Computed values

formula  symmetry  system  functional  reflectivity at 5000 nm (DMFT) [%]  DMFT absorption coefficient at 5000 nm [per μm]  threshold energy hν for an absorption coefficient of 5 per μm (insulator, DMFT) [eV]  solar-weighted absorptance of the 200-nm-thick insulator film from dynamical mean-field theory [%]
TiTaO4  P2_1/c  u: 5.0, double counting: following, bands: r2scan, kelvin: 600, wavelength: 5000  r2SCAN+DMFT at 600 K with U = 5 eV and no U on the anions  23  0.0  1.0  57